Simulation summary

Task: estimate the r2SCAN meta-GGA result for orthorhombic Zr₃Hf₆N (Cmc2₁, no. 36).
Answer: bulk modulus B 117 GPa

Q: What does r2SCAN+rVV10 give for monoclinic C₁₂H₇Cl₂NO₆ (Pc, no. 7)?
A: The nitrogen electric field gradient (V_zz) is 2.05 ×10²¹ V/m², the electric field gradient asymmetry η at the nitrogen nucleus is 0.88, the size of the N NMR quadrupolar coupling C_Q is 1.01 MHz and the highest N NQR frequency is 0.982 MHz.

Task: estimate the r2SCAN meta-GGA result for monoclinic PrAs₂ (praseodymium diarsenide) (P2₁/c, no. 14) (remark: 4f levels left out).
Answer: theoretical VBM–CBM gap 0.15 eV

Task: estimate the r2SCAN meta-GGA result for CaIrZnSn (C2/m).
Answer: Drude plasma energy ħΩ_p 4.34 eV, Fermi-surface rms average of v_F 5.69 ×10⁵ m/s, product of resistivity and mean free path 15.7 ×10⁻¹⁶ Ω m², lowest Drude plasma frequency 2.73 eV, largest principal plasma frequency 5.12 eV and electrical resistivity times electron mean free path (ρ·λ) for transport along the best axis 12.2 ×10⁻¹⁶ Ω m²

Q: What does r2SCAN meta-GGA give for Ba3Sr3Ag2In (P-62m)?
A: The In 5p PDOS per atom integrated over occupied states is 3.7 and the barycentre of the filled part of the In 5p band referenced to the Fermi energy is -1.06 eV.

Q: What does r2SCAN meta-GGA give for monoclinic NaN₄H₁₂B (Cc, no. 9)?
A: The ratio of bulk modulus to shear modulus is 2.45, the longitudinal sound velocity is 4.27 km/s, the speed of sound (transverse waves) is 2.19 km/s, the Debye-averaged speed of sound is 2.46 km/s, the Debye temperature T_D is 361 K and the minimum lattice thermal conductivity is 1.2 W/(m K).

Task: estimate the r2SCAN meta-GGA result for tetragonal Co₅TiSc₄ (P4/mmm, no. 123).
Answer: titanium electric field gradient (V_zz) 1.25 ×10²¹ V/m², electric field gradient asymmetry η at the titanium nucleus 0.00, size of the Ti NMR quadrupolar coupling C_Q 7.49 MHz and highest Ti NQR frequency 1.60 MHz

Task: estimate the r2SCAN+U+rVV10 result for CsRbCo2Cl8 (P-1).
Answer: electron density-of-states effective mass 14 m_e, N_c at 300 K 1.3e+21 cm^-3, energy offset of the next same-spin conduction band 0.00 eV, hole effective mass m_p* 8.0 m_e, effective hole mass for density of states calculations 8.8 m_e and effective density of states for holes at T = 300 K 6.6e+20 cm^-3

Q: What does r2SCAN+U give for rhombohedral VTiSc₂O₆ (R3, no. 146)?
A: The bulk modulus B is 188 GPa.

Task: estimate the r2SCAN+rVV10 result for monoclinic AuPbF₅ (C2/c, no. 15).
Answer: Pb 6s PDOS per atom integrated over occupied states 1.9, Pb 6s-band center vs. VBM (occupied states) -4.41 eV, Pb 6p PDOS per atom integrated over occupied states 0.6, Pb 6p-band center vs. VBM (occupied states) -3.26 eV, Au 5d PDOS per atom integrated over occupied states 8.7 and Au 5d-band center vs. VBM (occupied states) -3.81 eV

Q: What does r2SCAN+U give for monoclinic AgFeO₂ (silver iron oxide) (C2/c, no. 15)?
A: The fractional change in magnetic moment per fractional change in volume is 0.06 and the bulk modulus −V(∂P/∂V) is 143 GPa.

Task: estimate the r2SCAN meta-GGA result for hexagonal Cu₂Th (P6/mmm, no. 191).
Answer: shear modulus 30.7 GPa, E 83.8 GPa, lateral contraction ratio ν 0.36, volumetric mass density 10.4 g cm⁻³, bulk modulus −V(∂P/∂V) 98.8 GPa and Ranganathan–Ostoja-Starzewski anisotropy index 0.13

Task: estimate the r2SCAN+rVV10 result for triclinic C₁₆H₁₄Cl₂Mo₂N₆O₅ (P-1, no. 2).
Answer: N 2p PDOS per atom integrated over occupied states 3.4, N 2p-band center vs. VBM (occupied states) -4.86 eV, H 1s PDOS per atom integrated over occupied states 0.7, H 1s-band center vs. VBM (occupied states) -6.10 eV, Cl 3p PDOS per atom integrated over occupied states 5.5 and Cl 3p-band center vs. VBM (occupied states) -1.66 eV

Q: What does r2SCAN meta-GGA give for orthorhombic MnCr₂V₂ (Cmcm, no. 63)?
A: The V 3d PDOS per atom integrated over occupied states is 3.9, the barycentre of the filled part of the V 3d band referenced to the Fermi energy is -1.66 eV, the Cr 3d PDOS per atom integrated over occupied states is 5.2, the barycentre of the filled part of the Cr 3d band referenced to the Fermi energy is -1.90 eV, the Mn 3d PDOS per atom integrated over occupied states is 5.8 and the barycentre of the filled part of the Mn 3d band referenced to the Fermi energy is -2.47 eV.

Task: estimate the r2SCAN meta-GGA result for cubic ZnIrRuHf (F-43m, no. 216).
Answer: lightness (L*) 76, a* 2, CIELAB yellow-blue coordinate b* 16 and CIELAB chroma C* 16

Q: What does r2SCAN meta-GGA give for tetragonal GaMgSr (P4/nmm, no. 129)?
A: The mean Bader effective charge Q_B of Sr is 1.28 e, the mean Bader effective charge Q_B of Mg is 1.32 e and the mean Bader effective charge Q_B of Ga is -2.59 e.

Q: What does r2SCAN meta-GGA give for the 193Ir Mössbauer resonance in monoclinic IrCuBaO₆ (C2, no. 5)?
A: The Ir isomer shift relative to Ir metal is 1.62 mm/s.

Task: estimate the r2SCAN meta-GGA result for monoclinic Pd₄CoFe (C2/m, no. 12) (remark: metallic, and in good metals electrons carry most of the heat).
Answer: ratio of bulk modulus to shear modulus 2.95, longitudinal sound velocity 4.95 km/s, speed of sound (transverse waves) 2.39 km/s, Debye-averaged speed of sound 2.69 km/s, Debye temperature T_D 332 K and minimum lattice thermal conductivity 0.93 W/(m K)

Q: What does r2SCAN meta-GGA give for orthorhombic Ni₄Ta₃Si₄ (Immm, no. 71)?
A: The C_abs/V of a small sphere in water (400–700 nm) is 11 μm²/μm³ and the C_abs/V of a small sphere in water (700–1350 nm) is 5.4 μm²/μm³.

Q: What does r2SCAN meta-GGA give for Ba2CePtO6 (Fm-3m)?
A: The energy separation between the two lowest conduction bands is 0.17 eV, the hole effective mass m_p* is 1.9 m_e, the effective hole mass for density of states calculations is 8.9 m_e, the effective density of states for holes at T = 300 K is 6.7e+20 cm^-3 and the energy spacing of the two uppermost valence bands is 0.00 eV.

Task: estimate the r2SCAN shifted to the HSE06 gap result for orthorhombic K₂CuC₂O₆ (Fdd2, no. 43).
Answer: long-wavelength index of refraction 1.60, ion-clamped dielectric constant 2.56, real part of the complex refractive index at 589 nm 1.63, optical anisotropy Δn in the long-wavelength limit 0.171, birefringence (λ = 589 nm) 0.194 and Abbe no. 30

Q: What does r2SCAN meta-GGA give for monoclinic GaZn₂Sr₂ (C2/m, no. 12)?
A: The DOS(E_F) is 0.55 per eV per atom.

Q: What does r2SCAN meta-GGA give for hexagonal Cs₂W₃O₁₂Te (P6₃, no. 173)?
A: The band-gap shift per unit pressure is -27.8 meV/GPa, the theoretical volume deformation potential of the band gap a_V is 1.28 eV, the theoretical V(∂E_g^dir/∂V) is 1.11 eV and the bulk modulus −V(∂P/∂V) is 45.9 GPa.

Task: estimate the r2SCAN+rVV10 result for AgCuAl2Te4 (I-42m).
Answer: Te 5s-band center vs. VBM (occupied states) -11.76 eV, Te 5p PDOS per atom integrated over occupied states 4.5 and Te 5p-band center vs. VBM (occupied states) -3.22 eV